First-principles data

At the HSE06 level, an O vacancy with added H near the interface of orthorhombic Hf0.5Zr0.5O2(100) on amorphous SiO2 (1.8 Å into the orthorhombic Hf0.5Zr0.5O2 from interface 1) (remark: one site in one model; this method missed its lab check) shows a trap level E_t(+1/-1) referenced to E_V of orthorhombic Hf₀.₅Zr₀.₅O₂ of 4.73 eV.